Calculated properties

## simple cubic Sn, initial symmetry R-3m
LDA results
DOS within ~0.4 eV of EF: 0.586 states/eV per atom

## CrMnO3 (space group R3)
PET-OMat-S (machine-learned potential) results
elastic stiffness constant C44: 97.07 GPa
ν_VRH: 0.286
aggregate compressional wave velocity VP: 7.735 km s⁻¹
S-wave velocity of the polycrystalline material: 4.235 km s⁻¹
ΘD (elastic): 641.3 K

## wurtzite ZnSe (space group P63mc, hexagonal), +2% (0001) biaxial strain, out-of-plane dimension fixed
GGA-PBEsol results
ΔE vs. the undeformed cell: 7.307 meV per atom
average of the two in-plane principal stresses (tension taken as positive): 2.845 GPa

## AlIn2GaN4 (space group Cm)
GGA-PBE results
average electron effective mass: 0.10 m_0

## YSc2InN4 (space group R-3m), -2.4% uniaxial strain along [0001]
GGA-PBEsol results
average electron effective mass: 0.39 m_0

## CuAu-I ordered InGaAs2 (space group P-4m2), at 4.5 GPa
GGA-PBEsol results
relative volume change: -6.211 %

## VNbO4 (space group Cmmm), +1% biaxial strain in the (001) plane
GGA-PBEsol results
net magnetic moment μ: 0.30 μ_B/atom

## FePd (space group P63/mmc), +2% biaxial strain in the (0001) plane, other dimensions held
SevenNet-l3i5 (machine-learned potential) results
ΔE vs. the undeformed cell: 14.93 meV per atom
average of the two in-plane principal stresses (tension taken as positive): 7.935 GPa